MgBeS2 (magnesium beryllium sulfide) (No. 31) was studied in r2SCAN+rVV10, where its formation energy equals -1.4 eV per atom. Within r2SCAN+rVV10, the (0001) surface of BiSnTe3 (R-3) is found to have a surface energy of 0.1 J/m². Within r²SCAN, the (001) surface of RbThTiS4 (P4/nmm) is found to have a surface energy of 0.1 J/m². Within r²SCAN, K3HSe2O8 (No. 12) is found to have a calculated band gap of 4.6 eV.